HSE06 under pressure (with r2SCAN+rVV10's cells and pressures) gives Cs2PdICl5 in I4mm a derivative of the HSE06 energy gap with respect to ln V of 4.97 eV and a change in the lowest direct HSE06 energy gap per unit volumetric strain of 4.61 eV. HSE06 under pressure (with r2SCAN's cells and pressures) gives CsCaSb in P4/nmm a derivative of the HSE06 energy gap with respect to ln V of -4.40 eV and a change in the lowest direct HSE06 energy gap per unit volumetric strain of -4.67 eV. HSE06 under pressure (with r2SCAN+rVV10's cells and pressures) predicts that SrAu2GeSe4 in I222 has a derivative of the HSE06 energy gap with respect to ln V of 7.07 eV and a change in the lowest direct HSE06 energy gap per unit volumetric strain of 7.07 eV. HSE06 under pressure (with r2SCAN+rVV10's cells and pressures) predicts that CsRbKTe3 in Amm2 has a derivative of the HSE06 energy gap with respect to ln V of 1.96 eV and a change in the lowest direct HSE06 energy gap per unit volumetric strain of 0.61 eV. HSE06 under pressure (with r2SCAN's cells and pressures) predicts that Rb2NaLiTe2 in P-4m2 has a derivative of the HSE06 energy gap with respect to ln V of -3.34 eV and a change in the lowest direct HSE06 energy gap per unit volumetric strain of -3.55 eV. HSE06 under pressure (with r2SCAN+rVV10's cells and pressures) predicts that Cs2NiI4 in P4/mmm has a derivative of the HSE06 energy gap with respect to ln V of 2.05 eV and a change in the lowest direct HSE06 energy gap per unit volumetric strain of -0.27 eV. HSE06 under pressure (with r2SCAN+rVV10's cells and pressures) gives Rb2LiRhBr6 in P-3m1 a derivative of the HSE06 energy gap with respect to ln V of 1.70 eV and a change in the lowest direct HSE06 energy gap per unit volumetric strain of 1.69 eV. HSE06 under pressure (with r2SCAN+rVV10's cells and pressures) gives Cs3PtI in Pm-3m a derivative of the HSE06 energy gap with respect to ln V of 4.48 eV and a change in the lowest direct HSE06 energy gap per unit volumetric strain of 4.96 eV.